Calculated properties

formula; symmetry; case; functional; remark; result
InGaO3; R32; -0.75% biaxial strain in the (10-10) plane; CHGNet 0.3.0 (machine-learned potential); -; "total energy per atom referenced to zero strain 0.832 meV atom⁻¹; average in-plane stress (σxx + σyy)/2 (tensile > 0) -1.438 GPa"
AgCuCl2; P3m1, trigonal; (0001) in-plane biaxial strain of +3.6%; MACE-MPA-0+D3(BJ) (machine-learned potential); -; "total energy per atom referenced to zero strain 4.728 meV atom⁻¹; average in-plane stress (σxx + σyy)/2 (tensile > 0) 0.983 GPa"
Ni2GeSi; Pmn21; +3% biaxial strain in the (001) plane, other dimensions held; DFT (PBEsol); doubtful; total energy per atom referenced to zero strain 25.74 meV atom⁻¹
Cd2HgS3; P3m1, trigonal; (0001) in-plane biaxial strain of -1%; PET-OMAD-S (machine-learned potential); -; "total energy per atom referenced to zero strain 1.508 meV atom⁻¹; average in-plane stress (σxx + σyy)/2 (tensile > 0) -0.958 GPa"